First-principles data

| formula | space group | functional | result |
|---|---|---|---|
| Ir2Sn3Ti3 | P-62m, hexagonal | r²SCAN | abs(C_Q) for Ir 3.67 MHz; highest Ir NQR frequency 1.92 MHz |
| GeInLa3 | Fmmm, orthorhombic | r²SCAN | abs(C_Q) for Ge 42.2 MHz; highest Ge NQR frequency 7.02 MHz |
| BiHg2K3O6 | C2/m, monoclinic | r²SCAN | abs(C_Q) for Hg 515 MHz; highest Hg NQR frequency 259 MHz |
| Pd2AuSi4 | R-3m | r²SCAN | abs(C_Q) for Au 197 MHz; highest Au NQR frequency 98.4 MHz |
| La2Mn2GeSi | P4mm | r²SCAN | abs(C_Q) for Ge 14.1 MHz; highest Ge NQR frequency 2.34 MHz; principal component of the electric field gradient at the silicon site 0.72 ×10²¹ V/m²; asymmetry parameter of the electric field gradient at Si 0.00 |
| AuI6Na | P-1, triclinic | r2SCAN+rVV10 | abs(C_Q) for Au 133 MHz; highest Au NQR frequency 68.1 MHz |
| Y5IrAu2 | Pbam | r²SCAN | abs(C_Q) for Au 356 MHz; highest Au NQR frequency 184 MHz |
| YMgSb2 | P4/nmm | r2SCAN+rVV10 | abs(C_Q) for Mg 0.216 MHz; highest Mg NQR frequency 0.065 MHz |
| AlAuCaZn2 | Imm2, orthorhombic | r²SCAN | abs(C_Q) for Au 136 MHz; highest Au NQR frequency 69.6 MHz |
| Au2In3La3 | P-62m, hexagonal | r²SCAN | abs(C_Q) for Au 275 MHz; highest Au NQR frequency 137 MHz |
| HgKSb | P63/mmc, hexagonal | r2SCAN+rVV10 | abs(C_Q) for Hg 417 MHz; highest Hg NQR frequency 208 MHz |
| Cu2LaO2PuSe2 | P4mm, tetragonal | r²SCAN | abs(C_Q) for Cu 2.37 MHz; highest Cu NQR frequency 1.35 MHz; principal component of the electric field gradient at the oxygen site -1.08 ×10²¹ V/m²; asymmetry parameter of the electric field gradient at O 0.25; abs(C_Q) for O 0.666 MHz; highest O NQR frequency 0.197 MHz |
| LaN3Ta | C2/m, monoclinic | r²SCAN | abs(C_Q) for Ta 953 MHz; highest Ta NQR frequency 203 MHz |
| CrRu6Ir2 | C2/m | r²SCAN | abs(C_Q) for Ir 67.9 MHz; highest Ir NQR frequency 37.9 MHz |
| AuRh2Y3Zn3 | P-62m, hexagonal | r²SCAN | abs(C_Q) for Au 172 MHz; highest Au NQR frequency 86.2 MHz |
| Ba2GaIr | R3m, rhombohedral | r2SCAN+rVV10 | abs(C_Q) for Ga 46.4 MHz; highest Ga NQR frequency 23.2 MHz |
| SrAuF4 | I4/mcm | r²SCAN | abs(C_Q) for Au 31.8 MHz; highest Au NQR frequency 16.5 MHz |
| BaIrO3 | Cmcm, orthorhombic | r²SCAN | abs(C_Q) for Ir 103 MHz; highest Ir NQR frequency 53.6 MHz |
| AuBa2Pt3Sb4 | P-4m2, tetragonal | r2SCAN+rVV10 | abs(C_Q) for Au 92.1 MHz; highest Au NQR frequency 46.1 MHz |
| AuCo2Hf3 | P4/mmm, tetragonal | r²SCAN | abs(C_Q) for Au 123 MHz; highest Au NQR frequency 61.7 MHz |
| La2Rh4IrB4 | Fmmm | r²SCAN | abs(C_Q) for Ir 398 MHz; highest Ir NQR frequency 225 MHz |
| Ir3Si7Sr | R-3c, rhombohedral | r²SCAN | abs(C_Q) for Ir 118 MHz; highest Ir NQR frequency 65.9 MHz |
| AgCuGeHgS4 | I-4, tetragonal | r²SCAN | abs(C_Q) for Ge 1.62 MHz; highest Ge NQR frequency 0.270 MHz |
| AuBr6HgNa2 | P1, triclinic | r2SCAN+rVV10 | abs(C_Q) for Au 104 MHz; highest Au NQR frequency 51.9 MHz |